Calculated properties

[PBEsol on r2SCAN geometries] H-capped Si0.5Ge0.5(100)-(2×1) surface (one H per dimer atom) in which 0.8 H per nm² have been exchanged for F, recoil ejection of SiF from the surface, collective outward surface-normal kick of SiF, 2 Si-Si and 1 Si-Ge substrate bonds, Si 1.57 Å below the highest atom, 1.22 nm² cell, 0 K (remark: not checked against measurements): frozen-atom removal energy (to take neutral SiF far away with every atom frozen) = 6.23 eV
[DFT-r2SCAN] aminated monoclinic HfO2(001), with 3.8 bridging NH2 and 3.8 bridging OH per nm², then modified (added HF: 5.7 per nm²), recoil ejection of F from the surface, T = 0 K, cell area A = 1.06 nm², outward recoil ⊥ surface, F bound to 1 surface Hf, height −2.32 Å relative to the topmost atom (remark: not checked against measurements): frozen-atom removal energy (to take neutral F far away with every atom frozen) = 7.34 eV
[DFT-r2SCAN] clean Al(111) surface after addition of 4.8 Br/nm², recoil ejection of AlBr from the surface, kick along the outward normal to the group AlBr as a whole with ligands that it shared with its neighbours, which has 7 Al-Al and 1 Br-Al bonds to the surface and whose Al lies 3.38 Å below the highest atom, 0.83 nm² cell at 0 K (remark: this method missed its lab check on differences between elements' cohesive energies): frozen-atom removal energy (to take neutral AlBr far away with every atom frozen) = 2.84 eV
[PBEsol on r2SCAN geometries] initially clean TiN(100) surface with H added to a coverage of 1.4 × 10¹⁴ cm⁻², recoil ejection of TiH from the surface, TiH launched as a whole along the outward normal, its Ti having 5 bonds to surface N and lying 1.75 Å below the outermost atom, 0.71 nm² surface cell, T = 0 K (remark: not checked against measurements): frozen-atom removal energy (to take neutral TiH far away with every atom frozen) = 9.69 eV
[PBEsol on r2SCAN geometries] reconstructed amorphous InGaZnO4 with OH, recoil ejection of Ga from the surface, gallium at a depth of 1.74 Å from the slab's highest atom, attached through 4 Ga–O bonds, recoiling perpendicularly outward, 0 K, 1.16 nm² cell (remark: not checked against measurements; a learned potential made the glass): frozen-atom removal energy (to take neutral Ga far away with every atom frozen) = 11.95 eV
[PBEsol on r2SCAN geometries] (100) germanium substrate, originally bare with buckled dimers in a p(2×2) pattern, that has taken up 12.5 × 10¹⁴ Cl atoms cm⁻², recoil ejection of Cl from the surface, Cl knocked outward at 0° to the surface normal, no atom higher, 1 Cl-Ge bond to the substrate, 1.28 nm² supercell at 0 K (remark: the same calculation in r2SCAN missed its lab check on differences between elements' cohesive energies): frozen-atom removal energy (to take neutral Cl far away with every atom frozen) = 3.79 eV
[DFT-r2SCAN] clean W(110) surface after addition of 14.2 F/nm², recoil ejection of F from the surface, F knocked outward at 0° to the surface normal, no atom higher, 2 F-W bonds to the substrate, 0.85 nm² supercell at 0 K (remark: this method missed its lab check on differences between elements' cohesive energies): frozen-atom removal energy (to take neutral F far away with every atom frozen) = 5.31 eV
[RPBE on r2SCAN geometries] Si(111):H (1 H per top Si) after H → Br exchange at 2.6 sites/nm², recoil ejection of SiBr from the surface, T = 0 K, supercell area 1.15 nm², outward normal recoil of the whole SiBr species, with its Si atom 2.25 Å deeper than the topmost atom and 3 Si–Si bonds to the surface (remark: the same calculation in r2SCAN missed its lab check on differences between elements' cohesive energies): frozen-atom removal energy (to take neutral SiBr far away with every atom frozen) = 5.33 eV
[HSE06 on r2SCAN geometries] rearranged form of fluorinated β-Ga2O3(010), with terminal F and bridging F, recoil ejection of F from the surface, fluorine at a depth of 0.31 Å from the slab's highest atom, attached through 2 F–Ga bonds, recoiling perpendicularly outward, 0 K, 1.37 nm² cell (remark: not checked against measurements): frozen-atom removal energy (to take neutral F far away with every atom frozen) = 6.15 eV
[DFT-r2SCAN] clean Cu(111) surface after addition of 6.1 Br/nm², recoil ejection of CuBr from the surface, kick along the outward normal to the group CuBr as a whole with ligands that it shared with its neighbours, which has 9 Cu-Cu and 2 Br-Cu bonds to the surface and whose Cu lies 2.03 Å below the highest atom, 0.66 nm² cell at 0 K (remark: this method missed its lab check on differences between elements' cohesive energies): frozen-atom removal energy (to take neutral CuBr far away with every atom frozen) = 4.74 eV
[HSE06 on r2SCAN geometries] ZrO2(-111) (monoclinic), bare then modified, O ⟶ 2 F at 10.5 nm⁻², recoil ejection of ZrF from the surface, ZrF with its bridging ligands kicked collectively along the outward normal, 3 Zr–O + 4 Zr–F + 1 F–Zr bonds to the surface, Zr depth 4.33 Å below the top atom, cell area 1.33 nm², 0 K (remark: not checked against measurements): frozen-atom removal energy (to take neutral ZrF far away with every atom frozen) = 21.48 eV
[HSE06 on r2SCAN geometries] fluorinated rutile GeO2(110), with 5.6 terminal F and 5.6 bridging F per nm², recoil ejection of Ge from the surface, out-of-plane outward kick to Ge, surface bonds 4 Ge-O and 2 Ge-F, 1.96 Å below the highest atom, 1.07 nm² cell, T 0 K (remark: not checked against measurements): frozen-atom removal energy (to take neutral Ge far away with every atom frozen) = 16.46 eV
[r2SCAN+rVV10 on r2SCAN geometries] α-Al2O3(0001), initially bare, with O replaced by 2 F at 0.7 per nm², recoil ejection of F from the surface, fluorine at a depth of 2.33 Å from the slab's highest atom, attached through 3 F–Al bonds, recoiling perpendicularly outward, 0 K, 1.37 nm² cell (remark: not checked against measurements): frozen-atom removal energy (to take neutral F far away with every atom frozen) = 7.99 eV
[r2SCAN+rVV10 on r2SCAN geometries] unsupported monolayer h-BN, recoil ejection of B from the surface, kick 50° from the outward normal at a random open azimuth to the outermost B, which has 3 B-N bonds to the surface, 4.06 nm² cell at 0 K (remark: not checked against measurements): frozen-atom removal energy (to take neutral B far away with every atom frozen) = 16.97 eV
[PBEsol on r2SCAN geometries] AlN(10-10), with one NH2 on each top Al and one H on each top N, recoil ejection of NH2 from the surface, kick along the outward normal to the group NH2 as a whole, which has 1 N-Al bond to the surface and whose N lies 0.77 Å below the highest atom, 0.93 nm² cell at 0 K (remark: not checked against measurements): frozen-atom removal energy (to take neutral NH2 far away with every atom frozen) = 4.96 eV
[HSE06 on r2SCAN geometries] fluorinated wurtzite ZnO(0001), with 5.6 bridging F per nm², recoil ejection of Zn from the surface, out-of-plane outward kick to Zn, surface bonds 3 Zn-O and 2 Zn-F, 1.10 Å below the highest atom, 1.08 nm² cell, T 0 K (remark: not checked against measurements): frozen-atom removal energy (to take neutral Zn far away with every atom frozen) = 8.63 eV
[HSE06 on r2SCAN geometries] bare anatase TiO2(101), recoil ejection of O from the surface, kick 25° from the outward normal at a random open azimuth to the outermost O, which has 2 O-Ti bonds to the surface, 1.16 nm² cell at 0 K (remark: not checked against measurements): frozen-atom removal energy (to take neutral O far away with every atom frozen) = 8.02 eV